DFT results

compound  case  theory  remark  highest filled level relative to the wurtzite phase's (aligned at the anions) [eV]  lowest empty level relative to the wurtzite phase's (aligned at the anions) [eV]
NaCl-type GaN with 4.17% Zn and 2.08% Ta substitution on the cation sublattice  unstressed, disorder represented by a single Ga45Zn2TaN48 quasirandom cell  HSE06 on r2SCAN+rVV10 geometries  not checked against measurements  0.15  -1.14
layered hexagonal Al0.67Sc0.33N (layers constrained to be planar) co-doped with 4.17% Mg on the cation sublattice and 4.17% O on the anion sublattice  unstressed, disorder represented by a single Al30Sc16Mg2N46O2 quasirandom cell  HSE06 on r2SCAN+rVV10 geometries  not checked against measurements  1.13  -0.47
NaCl-type GaN with 12.5% Mg and 12.5% Zr substitution on the cation sublattice  unstressed, disorder represented by a single Ga36Mg6Zr6N48 quasirandom cell  HSE06 on r2SCAN+rVV10 geometries  not checked against measurements  -0.05  -0.16
NaCl-type AlN with 12.5% Ca and 12.5% Si substitution on the cation sublattice  unstressed, disorder represented by a single Al36Ca6Si6N48 quasirandom cell  HSE06 on r2SCAN+rVV10 geometries  not checked against measurements  0.46  0.56
zinc blende GaN with Sc on 25% of the cation sites  stress-free, one quasi-random Ga36Sc12N48 cell  HSE06 on r2SCAN+rVV10 geometries  not checked against measurements  -0.15  -0.18
layered hexagonal (held flat) Al0.83Sc0.17N with Ga on 50% of the cation sites  stress-free, one quasi-random Ga24Al16Sc8N48 cell  HSE06 on r2SCAN+rVV10 geometries  not checked against measurements  0.97  0.07
NaCl-type GaN with 12.5% Mg and 12.5% Hf substitution on the cation sublattice  unstressed, disorder represented by a single Ga36Mg6Hf6N48 quasirandom cell  HSE06 on r2SCAN+rVV10 geometries  not checked against measurements  -0.08  -0.20
zinc blende GaN doped with 16.7% Lu on the cation sites  unstressed, disorder represented by a single Ga40Lu8N48 quasirandom cell  HSE06 on r2SCAN+rVV10 geometries  not checked against measurements  -0.09  -0.15
zinc blende GaN doped with 50% In on the cation sites  unstressed, disorder represented by a single Ga24In24N48 quasirandom cell  HSE06 on r2SCAN+rVV10 geometries  not checked against measurements  0.00  -0.17
zincblende Zn0.67Mg0.33O with 2.08% Sn and 2.08% charge-compensating vacancies on the cation sublattice  unstressed, disorder represented by a single Zn30Mg16SnO48 quasirandom cell  HSE06 on r2SCAN+rVV10 geometries  not checked against measurements  0.08  -0.21
rocksalt-structured ZnO with substitutional Sc (4.17% of cation sites) and charge-compensating cation vacancies (2.08% of cation sites)  unstressed, disorder represented by a single Zn45Sc2O48 quasirandom cell  HSE06 on r2SCAN+rVV10 geometries  not checked against measurements  -0.05  0.30
layered hexagonal GaN doped with 50 cat% Lu, held flat  unstressed, disorder represented by a single Ga24Lu24N48 quasirandom cell  HSE06 on r2SCAN+rVV10 geometries  not checked against measurements  0.89  -0.09